Computed values

trigonal Mg7Au2 [P-3m1] by r²SCAN => states at Fermi level with spin-orbit coupling 0.29 per eV per atom
monoclinic Ta2CoP [P21/m] by r²SCAN => mean spins with what they induce (Co) 0.45 μB
InZrBr5 [C2/c] by r2SCAN+rVV10 => volume 32 Å³ per atom
tetragonal Ni4Rh [I4/m] by r²SCAN => states at the Fermi level per eV per atom of its element (Ni 3d) 1.15, states at the Fermi level per eV per atom of its element (Rh 4d) 0.65
monoclinic Pd8InGa2 [C2/m] by r²SCAN => absorption of a small sphere in water (400 to 700 nm) 21 μm²/μm³, absorption of a small sphere in water (700 to 1350 nm) 5.2 μm²/μm³
tetragonal Y2TiZnAs2O2 [P-4m2] by r²SCAN => mean Bader basin volume (Y) 13.9 Å³, mean Bader basin volume (Ti) 11.6 Å³, mean Bader basin volume (Zn) 15.1 Å³, mean Bader basin volume (As) 28.6 Å³, mean Bader basin volume (O) 13.1 Å³
tetragonal Ni9SnSb2 [P4/mmm] by r²SCAN => states at the Fermi level 0.65 per eV per atom
Sr2Rh3PtGa4 [P-4m2] by r²SCAN => colour CIELAB (L*) 81, colour CIELAB (a*) 3, colour CIELAB (b*) 5, colour CIELAB (C*) 6
orthorhombic Ce2AcCuN4 [Cmcm] by r²SCAN => field gradient Vzz (Ac) -15.7 ×10²¹ V/m², field gradient's asymmetry (Ac) 0.58
orthorhombic HfFe6Zn6 [Immm] by r²SCAN => mean Bader basin volume (Hf) 15.2 Å³, mean Bader basin volume (Fe) 12.9 Å³, mean Bader basin volume (Zn) 13.9 Å³
orthorhombic Y2GeSi [Amm2] by r²SCAN => mean Bader basin volume (Y) 16.9 Å³, mean Bader basin volume (Ge) 27.8 Å³, mean Bader basin volume (Si) 27.4 Å³
orthorhombic ZrFe4Si2 [Pnnm] by HSE => calculated band gap 0.0 eV
monoclinic C3H8ClNO4 [P21/c] by r2SCAN+rVV10 => mean Bader basin volume (C) 9.8 Å³, mean Bader basin volume (H) 4.7 Å³, mean Bader basin volume (O) 16.2 Å³, mean Bader basin volume (N) 12.4 Å³, mean Bader basin volume (Cl) 5.4 Å³
tetragonal Ca3Mg [P4/mmm] by r²SCAN => interband ε2 (0.5 eV) 35, interband ε2 (0.75 eV) 25, interband ε2 (1 eV) 21, interband ε2 (1.25 eV) 9.4, interband ε2 (1.5 eV) 6.2, interband ε2 (2 eV) 4.4
LaNb2O6 [C2/m] by r²SCAN => absorption of a small sphere in water (400 to 700 nm) 5.2 μm²/μm³, absorption of a small sphere in water (700 to 1350 nm) 15 μm²/μm³
rhombohedral Ba7LaRh3 [R3m] by r2SCAN+rVV10 => bulk modulus 14 GPa